Calculated properties

compound  symmetry  theory  result
Rh4PdIn5  P4/mmm  DFT (r2SCAN)  4d orbital population per Rh atom (occupied states) 8.5; centroid of the occupied Rh 4d PDOS (EF = 0) -2.52 eV; 4d orbital population per Pd atom (occupied states) 9.4; centroid of the occupied Pd 4d PDOS (EF = 0) -3.42 eV; 5s orbital population per In atom (occupied states) 0.9; centroid of the occupied In 5s PDOS (EF = 0) -7.02 eV
La₄Pd₅Cu₂  P2/m  DFT (r2SCAN)  3d orbital population per Cu atom (occupied states) 9.7; centroid of the occupied Cu 3d PDOS (EF = 0) -2.96 eV
Ag₆OsF₁₂  R3̄  DFT (r2SCAN)  4d orbital population per Ag atom (occupied states) 9.8; occupied Ag 4d band center relative to the valence band maximum -1.42 eV; 5d orbital population per Os atom (occupied states) 5.1; occupied Os 5d band center relative to the valence band maximum -5.38 eV; 2p orbital population per F atom (occupied states) 5.6; occupied F 2p band center relative to the valence band maximum -4.69 eV
UZr₄N₅  I4/m  DFT (r2SCAN)  2p orbital population per N atom (occupied states) 4.0; centroid of the occupied N 2p PDOS (EF = 0) -5.05 eV
UGe₂  Cmmm  DFT (r2SCAN)  4p orbital population per Ge atom (occupied states) 2.4; centroid of the occupied Ge 4p PDOS (EF = 0) -2.50 eV
Rb₃Ac₂UTe₆  C2/m  r2SCAN+rVV10  4p orbital population per Rb atom (occupied states) 6.0; occupied Rb 4p band center relative to the valence band maximum -12.03 eV; 6d orbital population per Ac atom (occupied states) 1.8; 5f orbital population per Ac atom (occupied states) 0.4; occupied Ac 5f band center relative to the valence band maximum -3.11 eV; 6d orbital population per U atom (occupied states) 1.9
La₄RuN  C2/m  r2SCAN+rVV10  2p orbital population per N atom (occupied states) 3.9; centroid of the occupied N 2p PDOS (EF = 0) -3.22 eV
BaIr₂Si₉  C2/c  DFT (r2SCAN)  5p orbital population per Ba atom (occupied states) 5.9; occupied Ba 5p band center relative to the valence band maximum -13.93 eV; 5d orbital population per Ir atom (occupied states) 8.1; occupied Ir 5d band center relative to the valence band maximum -3.81 eV; 3p orbital population per Si atom (occupied states) 2.8; occupied Si 3p band center relative to the valence band maximum -4.23 eV
LaBO3  Cmcm  DFT (r2SCAN)  2p orbital population per O atom (occupied states) 4.8; occupied O 2p band center relative to the valence band maximum -2.22 eV
BaCaZn2In2  P-3m1  DFT (r2SCAN)  5p orbital population per In atom (occupied states) 3.4; centroid of the occupied In 5p PDOS (EF = 0) -1.70 eV
AgAuTeS3  P21/m  DFT (r2SCAN)  5p orbital population per Te atom (occupied states) 3.7; centroid of the occupied Te 5p PDOS (EF = 0) -3.91 eV; 3p orbital population per S atom (occupied states) 4.6; centroid of the occupied S 3p PDOS (EF = 0) -3.72 eV
Zr₄NbZn₅  P4/mmm  DFT (r2SCAN)  4d orbital population per Zr atom (occupied states) 3.5; centroid of the occupied Zr 4d PDOS (EF = 0) -1.77 eV; 4d orbital population per Nb atom (occupied states) 4.8; centroid of the occupied Nb 4d PDOS (EF = 0) -1.92 eV; 3d orbital population per Zn atom (occupied states) 9.9; centroid of the occupied Zn 3d PDOS (EF = 0) -7.33 eV
C₂₁H₁₃CdNO₄  P1̄  r2SCAN+rVV10  2p orbital population per C atom (occupied states) 2.7; occupied C 2p band center relative to the valence band maximum -4.77 eV; 2p orbital population per O atom (occupied states) 4.8; occupied O 2p band center relative to the valence band maximum -3.12 eV
ZnScInS₄  Imma  DFT (r2SCAN)  3p orbital population per S atom (occupied states) 4.9; occupied S 3p band center relative to the valence band maximum -2.10 eV
K5AgBi2  R-3m  r2SCAN+rVV10  6p orbital population per Bi atom (occupied states) 4.6; occupied Bi 6p band center relative to the valence band maximum -0.75 eV
C16H12N2O4PbS  P-1  r2SCAN+rVV10  6p orbital population per Pb atom (occupied states) 1.0; occupied Pb 6p band center relative to the valence band maximum -3.39 eV; 2p orbital population per C atom (occupied states) 2.6; occupied C 2p band center relative to the valence band maximum -5.53 eV; 2p orbital population per O atom (occupied states) 4.7; occupied O 2p band center relative to the valence band maximum -3.39 eV
ordered K₀.₂₅Li₀.₇₅MnF₃  Im3̄  r2SCAN+U  3p orbital population per K atom (occupied states) 6.0; occupied K 3p band center relative to the valence band maximum -12.19 eV; 3d orbital population per Mn atom (occupied states) 5.1; occupied Mn 3d band center relative to the valence band maximum -1.56 eV; 2p orbital population per F atom (occupied states) 5.8; occupied F 2p band center relative to the valence band maximum -4.16 eV
LaRhBi₂  C2/c  r2SCAN+rVV10  5d orbital population per La atom (occupied states) 2.1; centroid of the occupied La 5d PDOS (EF = 0) -2.19 eV; 4f orbital population per La atom (occupied states) 0.2; centroid of the occupied La 4f PDOS (EF = 0) -1.69 eV; 4d orbital population per Rh atom (occupied states) 8.4; centroid of the occupied Rh 4d PDOS (EF = 0) -2.48 eV
Cu₇Ag  P4/mmm  DFT (r2SCAN)  3d orbital population per Cu atom (occupied states) 9.8; centroid of the occupied Cu 3d PDOS (EF = 0) -2.89 eV; 4d orbital population per Ag atom (occupied states) 9.8; centroid of the occupied Ag 4d PDOS (EF = 0) -5.51 eV
Ca₂Pd₄AlSn₃  P4̄m2  DFT (r2SCAN)  4d orbital population per Pd atom (occupied states) 9.4; centroid of the occupied Pd 4d PDOS (EF = 0) -3.43 eV; 3p orbital population per Al atom (occupied states) 2.3; centroid of the occupied Al 3p PDOS (EF = 0) -2.95 eV; 5s orbital population per Sn atom (occupied states) 1.5; centroid of the occupied Sn 5s PDOS (EF = 0) -7.71 eV
Hf₂ZrPd₄As₄  Pm  DFT (r2SCAN)  5d orbital population per Hf atom (occupied states) 3.0; centroid of the occupied Hf 5d PDOS (EF = 0) -3.18 eV; 4d orbital population per Zr atom (occupied states) 3.1; centroid of the occupied Zr 4d PDOS (EF = 0) -3.01 eV; 4d orbital population per Pd atom (occupied states) 9.2; centroid of the occupied Pd 4d PDOS (EF = 0) -3.72 eV
ScRh3Si2  Imma  DFT (r2SCAN)  3d orbital population per Sc atom (occupied states) 1.6; centroid of the occupied Sc 3d PDOS (EF = 0) -2.39 eV; 4d orbital population per Rh atom (occupied states) 8.4; centroid of the occupied Rh 4d PDOS (EF = 0) -3.18 eV; 3p orbital population per Si atom (occupied states) 2.8; centroid of the occupied Si 3p PDOS (EF = 0) -4.44 eV
NaH₂AsO₄·H₂O  P2₁/m  r2SCAN+rVV10  2p orbital population per O atom (occupied states) 5.0; occupied O 2p band center relative to the valence band maximum -2.30 eV
Ba₄Bi₃O₁₁  Amm2  DFT (r2SCAN)  2p orbital population per O atom (occupied states) 5.1; centroid of the occupied O 2p PDOS (EF = 0) -2.76 eV